Computed values

PBE0-D3(BJ) gives the gas-phase reaction PMe2Br → PMe2 + Br a bond dissociation enthalpy at 298 K of 291.4 kJ mol⁻¹ and a molar reaction entropy Δ_rS_m at 298 K and 1 bar of 133 J/(mol K).
ωB97M(2)//PBE0-D3(BJ) gives the gas-phase reaction In(SH)3 → In(SH)2 + SH (remark: not checked against measurements) a bond dissociation enthalpy at 298 K of 304.5 kJ mol⁻¹.
r²SCAN-D4//PBE0-D3(BJ) predicts that the gas-phase reaction TiFCl3 → TiCl3 + F has a bond dissociation enthalpy at 298 K of 559.7 kJ mol⁻¹.
r²SCAN-D4//PBE0-D3(BJ) predicts that the gas-phase reaction SnF4(thf) → SnF4 + THF (thf: tetrahydrofuran) (remark: not checked against measurements) has a bond dissociation enthalpy at 298 K of 103.6 kJ mol⁻¹.
CCSD(T)//PBE0-D3(BJ) gives the gas-phase reaction ScCp2(NMe2) → ScCp2 + NMe2 (remark: not checked against measurements) a bond dissociation enthalpy at 298 K of 338.3 kJ mol⁻¹.
ωB97M-V//PBE0-D3(BJ) gives the gas-phase reaction Ir(dmae)3 → Ir(dmae)2 + dmae (dmae: 2-dimethylaminoethoxo) (remark: not checked against measurements; the functionals disagree widely) a bond dissociation enthalpy at 298 K of 229.0 kJ mol⁻¹, a free energy change ΔG for the reaction at 298 K, 1 bar of 150 kJ mol⁻¹, a free energy change ΔG for the reaction at 500 K, 1 bar of 99 kJ mol⁻¹ and a free energy change ΔG for the reaction at 700 K, 1 bar of 48 kJ mol⁻¹.
r²SCAN-D4//PBE0-D3(BJ) predicts that the gas-phase reaction TiCl3(OEt) → TiCl3 + OEt (remark: not checked against measurements) has a bond dissociation enthalpy at 298 K of 403.5 kJ mol⁻¹.
ωB97M-V//PBE0-D3(BJ) gives the gas-phase reaction PtCl2(tmeda) → PtCl(tmeda) + Cl (tmeda: tetramethylethylenediamine) (remark: not checked against measurements) a bond dissociation enthalpy at 298 K of 391.6 kJ mol⁻¹, a free energy change ΔG for the reaction at 298 K, 1 bar of 344 kJ mol⁻¹, a free energy change ΔG for the reaction at 500 K, 1 bar of 312 kJ mol⁻¹ and a free energy change ΔG for the reaction at 700 K, 1 bar of 280 kJ mol⁻¹.
r²SCAN-D4//PBE0-D3(BJ) gives the gas-phase reaction AsCl3 → AsCl2 + Cl a bond dissociation enthalpy at 298 K of 309.4 kJ mol⁻¹.
r²SCAN-D4//PBE0-D3(BJ) gives the gas-phase reaction Rh(iPr-amd)(chd) → Rh(iPr-amd) + chd (chd: 1,3-cyclohexadiene, iPr-amd: N,N'-diisopropylacetamidinato) (remark: not checked against measurements; a ground state's spin is unsure) a bond dissociation enthalpy at 298 K of 337.4 kJ mol⁻¹.
r²SCAN-D4//PBE0-D3(BJ) gives the gas-phase reaction Li(OAc) → Li + OAc (remark: not checked against measurements) a bond dissociation enthalpy at 298 K of 466.4 kJ mol⁻¹.
PBE0-D3(BJ) gives the gas-phase reaction TiCp2I2 → TiCp2I + I a bond dissociation enthalpy at 298 K of 170.1 kJ mol⁻¹ and a molar reaction entropy Δ_rS_m at 298 K and 1 bar of 149 J/(mol K).
ωB97M(2)//PBE0-D3(BJ) predicts that the gas-phase reaction VCl3(NiPr2) → VCl3 + NiPr2 (remark: not checked against measurements) has a bond dissociation enthalpy at 298 K of 306.7 kJ mol⁻¹.
ωB97M-V//PBE0-D3(BJ) gives the gas-phase reaction Ge(OEt)4 → Ge(OEt)3 + OEt (remark: not checked against measurements) a bond dissociation enthalpy at 298 K of 379.2 kJ mol⁻¹, a free energy change ΔG for the reaction at 298 K, 1 bar of 313 kJ mol⁻¹, a free energy change ΔG for the reaction at 500 K, 1 bar of 268 kJ mol⁻¹ and a free energy change ΔG for the reaction at 700 K, 1 bar of 222 kJ mol⁻¹.
ωB97M(2)//PBE0-D3(BJ) predicts that the gas-phase reaction TeH(iPr) → TeH + iPr (remark: spin-orbit coupling is treated only roughly) has a bond dissociation enthalpy at 298 K of 212.1 kJ mol⁻¹.
ωB97M(2)//PBE0-D3(BJ) gives the gas-phase reaction NbCl5(AsH3) → NbCl5 + AsH3 (remark: not checked against measurements) a bond dissociation enthalpy at 298 K of 47.5 kJ mol⁻¹.
r²SCAN-D4//PBE0-D3(BJ) gives the gas-phase reaction BMe(NMe2)2 → BMe(NMe2) + NMe2 (remark: not checked against measurements) a bond dissociation enthalpy at 298 K of 414.8 kJ mol⁻¹.
PBE0-D3(BJ) gives the gas-phase reaction In(OiPr) → In + OiPr (remark: not checked against measurements; spin-orbit coupling is treated only roughly) a bond dissociation enthalpy at 298 K of 324.1 kJ mol⁻¹ and a molar reaction entropy Δ_rS_m at 298 K and 1 bar of 114 J/(mol K).
CCSD(T)//PBE0-D3(BJ) gives the gas-phase reaction InH2(NEt2) → InH2 + NEt2 (remark: not checked against measurements) a bond dissociation enthalpy at 298 K of 271.6 kJ mol⁻¹.
r²SCAN-D4//PBE0-D3(BJ) gives the gas-phase reaction Pt(CO)3(NMe3) → Pt(CO)2(NMe3) + CO (remark: not checked against measurements) a bond dissociation enthalpy at 298 K of 87.1 kJ mol⁻¹.
CCSD(T)//PBE0-D3(BJ) predicts that the gas-phase reaction InH2F → InHF + H (remark: not checked against measurements) has a bond dissociation enthalpy at 298 K of 291.5 kJ mol⁻¹.
PBE0-D3(BJ) gives the gas-phase reaction SiEt(OMe)3 → Si(OMe)3 + Et a bond dissociation enthalpy at 298 K of 371.1 kJ mol⁻¹ and a molar reaction entropy Δ_rS_m at 298 K and 1 bar of 192 J/(mol K).
CCSD(T)//PBE0-D3(BJ) gives the gas-phase reaction SnH3Me → SnH2Me + H a bond dissociation enthalpy at 298 K of 321.1 kJ mol⁻¹.
ωB97M(2)//PBE0-D3(BJ) predicts that the gas-phase reaction HfCp(OtBu)3 → HfCp(OtBu)2 + OtBu (remark: not checked against measurements) has a bond dissociation enthalpy at 298 K of 481.0 kJ mol⁻¹.